First-principles data

According to SevenNet-0+D3(BJ) (machine-learned potential), Ca₂PbSnO₆ (P2₁/c, #14) has an incompressibility of 131 GPa.

According to hybrid DFT (HSE06), Hf₅NbRu₄(101) surface (P4/mmm, #123) (12.6 Å thin film) has a computed band-gap energy of 0.00 eV.

According to DFT-PBEsol, K₂MgGeS₄ (I4̄2m, #121) has an average electron effective mass of 0.66 m₀.

At the r²SCAN+D3(BJ)+SOC level, Au3Ag2 (P4/m) (remark: doubtful: it includes the strain energy of another functional's geometry) shows a formation energy from the elements of -0.07 eV atom⁻¹.

At the hybrid DFT (HSE06) level, substitutional Pd on the Rh site (Pd(Rh)) in LaRhSb₂ (C2/m, #12) (1/8 substitution) (remark: doubtful: the cells may differ in a second way, such as a distortion that only some of them made, so their differences needn't come from the stated change) shows an average DOS within approximately ±0.4 eV of the Fermi level of 0.438 states/eV per atom.

According to DFT-PBEsol, La₄Cs₄SeS₃Te₄ (R3m, #160) has an incompressibility of 32 GPa.

According to hybrid DFT (HSE06), MoCoGe₄(110) surface (Pmc2₁, #26) (9.5 Å thin film) has a workfunction of 4.73 eV.

According to HSEsol, RuNi (P3m1, #156) has a computed band-gap energy of 0.00 eV.